Compound & Symmetry & System & Method & Remark & Result \\
\hline
orthorhombic ordered W$_{0.5}$Mo$_{0.5}$ & Cmmm & under uniaxial strain of +1.6% in the [001] direction & DFT (PBE) & doubtful & E$_{strain}$ 4.049 meV per atom \\
rhombohedral FeCrO$_3$ & R$\bar{3}$ & +2.4% [0001] uniaxial strain, lateral dimensions fixed & rigid-ion Morse (force field) & - & E$_{strain}$ 5.944 meV per atom; uniaxial stress σ (positive in tension) 8.123 GPa \\
Bi$_3$Sb$_3$SeS$_2$Te$_6$ & - & isolated sheet, both in-plane lattice constants changed by -1.6% & DFT (PBEsol) & - & E$_{strain}$ 4.371 meV per atom; mean in-plane 2D stress (positive = tensile) -1.360 N/m \\
monoclinic NiRuSi$_2$ & P2$_1$ & +1.6% (100) biaxial strain & DFT (PBE) & - & E$_{strain}$ 6.420 meV per atom; average in-plane stress (tensile positive) 5.109 GPa \\
Nb2W2Mo & C2/m & -2% biaxial strain in the (001) plane & PET-OMAD-S (machine-learned potential) & - & E$_{strain}$ 11.98 meV per atom; average in-plane stress (tensile positive) -5.833 GPa \\
α-titanium & P6$_3$/mmc & +1% (0001) biaxial strain & MACE-MPA-0 (machine-learned potential) & - & E$_{strain}$ 2.727 meV per atom; average in-plane stress (tensile positive) 2.499 GPa \\
MoWSe$_3$Te & - & isolated sheet, +1.5% uniaxial strain along the shortest lattice vector, other dimensions fixed & Stillinger-Weber (force field) & - & E$_{strain}$ 2.496 meV per atom; 2D uniaxial stress σ (positive in tension) 1.617 N/m \\
Cs2PtCl6 & Fm-3m & +1.5% uniaxial strain along [001], other dimensions held & DFT (PBE) & - & E$_{strain}$ 0.325 meV per atom; uniaxial stress σ (positive in tension) 0.207 GPa \\
monoclinic Zn$_3$Cd$_2$MgO$_6$ & Cm & biaxially strained by +3.6% in the (100) plane, cell otherwise fixed & r2SCAN meta-GGA & doubtful: two programs disagree under PBEsol & E$_{strain}$ 26.97 meV per atom \\
trigonal Ge$_2$As$_2$Te$_5$ & P$\bar{3}$m1 & +2% (0001) biaxial strain & rev-vdW-DF2 & - & E$_{strain}$ 5.595 meV per atom; average in-plane stress (tensile positive) 1.589 GPa \\
orthorhombic copper selenophosphate & Pmn2$_1$ & -1% (100) biaxial strain & DFT (PBEsol) & - & E$_{strain}$ 1.678 meV per atom; average in-plane stress (tensile positive) -1.292 GPa \\
PtSe2 & - & sheet, +1.5% biaxial strain in its plane & PET-MAD-S 1.6 (machine-learned potential) & - & E$_{strain}$ 4.690 meV per atom; mean in-plane 2D stress (positive = tensile) 1.233 N/m \\
orthorhombic PdIrSi$_2$ & Pmn2$_1$ & +1.5% (001) biaxial strain & PET-MAD-S 1.6 (machine-learned potential) & - & E$_{strain}$ 5.960 meV per atom; average in-plane stress (tensile positive) 4.319 GPa \\
rhombohedral InScY$_2$N$_4$ & R3m & +0.5% (11$\bar{2}$0) biaxial strain & PET-OMat-S (machine-learned potential) & - & E$_{strain}$ 0.658 meV per atom; average in-plane stress (tensile positive) 1.611 GPa \\
MnCoPt3Pd3 & P-4m2 & -1.2% uniaxial strain along [001] & PET-OMat-S (machine-learned potential) & - & E$_{strain}$ 0.714 meV per atom; uniaxial stress σ (positive in tension) -1.312 GPa \\
monoclinic Al$_2$GaInP$_4$ & Pm & sheared by +2.25% between the [001] and [100] axes & PET-MAD-S 1.6 (machine-learned potential) & - & E$_{strain}$ 1.354 meV per atom; shear stress 0.838 GPa \\
MgZnO2 & Pmn21 & -0.5% biaxial strain in the (001) plane & rigid-ion Morse (force field) & - & E$_{strain}$ 0.128 meV per atom; average in-plane stress (tensile positive) -0.323 GPa \\
orthorhombic Mo$_2$WSi$_6$ & C222 & under uniaxial strain of -4.5% in the [010] direction & DFT (PBEsol) & - & E$_{strain}$ 39.30 meV per atom; uniaxial stress σ (positive in tension) -22.19 GPa \\
monoclinic ordered Cd$_{0.75}$Hg$_{0.25}$Te & Cm & biaxially strained by +2% in the (100) plane, cell otherwise fixed & MACE-MPA-0 (machine-learned potential) & - & E$_{strain}$ 7.205 meV per atom; average in-plane stress (tensile positive) 1.520 GPa \\
orthorhombic NbTi$_2$N$_3$ & Pmmm & sheared by +0.75% between the [001] and [010] axes & PET-OMat-S (machine-learned potential) & - & E$_{strain}$ 0.158 meV per atom; shear stress 0.721 GPa \\
trigonal Al$_3$Cu$_2$ & P$\bar{3}$m1 & +1.6% (0001) biaxial strain & PET-OMat-S (machine-learned potential) & - & E$_{strain}$ 4.940 meV per atom; average in-plane stress (tensile positive) 3.158 GPa \\
PdSeO3 & - & sheet, +3% biaxial strain in its plane & HSE06 hybrid DFT & doubtful: it includes the strain energy of another functional's geometry & E$_{strain}$ -3.595 meV per atom \\
Zn2SnGeO6 & R3 & -3% biaxial strain in the (0001) plane & SevenNet-l3i5 (machine-learned potential) & - & E$_{strain}$ 23.47 meV per atom; average in-plane stress (tensile positive) -11.86 GPa \\
Al2PSb & P-4m2 & +3.6% shear strain between [110] and [001] & DFT (PBEsol) & - & E$_{strain}$ 4.430 meV per atom; shear stress 1.607 GPa \\